Calculated properties

Formula, Space group, Case, Method, Remark, Result
TaN, #189, "aluminum diffusing by the vacancy mechanism, occupying the Ta lattice site, associated with a missing Ta atom", HSE06 on r2SCAN geometries, not checked against measurements; a hybrid on so coarse a k-mesh is unreliable in a metal; activation energies built on it missed their lab check, migration barrier (within the (001) plane) 3.84 eV
Os, #194, "yttrium diffusing by the vacancy mechanism, occupying the Os lattice site, associated with a missing Os atom", PBEsol on r2SCAN geometries, not checked against measurements, migration barrier (within the (001) plane) 3.14 eV; upper bound on the migration barrier (in all three dimensions) 3.32 eV; top of the highest hop in which the guest moves (above the lowest guest-vacancy pair) 0.81 eV; solute-vacancy binding energy (positive if they attract) 0.96 eV